Calculated properties

[r2SCAN] SrTiNiAs₂ (strontium titanium nickel arsenide) (I4̄m2, tetragonal), (100) face, 7.9 Å thick layer: surface energy = 1.09 J/m²
[PBEsol] Hf₃Zn₃N (hafnium zinc nitride) (Fd3̄m, cubic), Fe_Zn (6-fold site), substituted fraction x = 1/12: density of states within about 0.4 eV of the Fermi level = 0.621 states/eV per atom, spin polarisation near the Fermi level = -8.16 %, net spin moment of the cell = 0.489 μB, largest spin moment on one atom = 1.367 μB
[HSE06] W-Mo compound W₄Mo₃ (R3m, rhombohedral): theoretical band gap = 0.00 eV
[r2SCAN] Y-Cu-Zn compound Y₃CuZn₂ (P4/mmm, tetragonal), (101) face, 6.6 Å thick layer: density of states within about 0.2 eV of the Fermi level = 1.023 states/eV per atom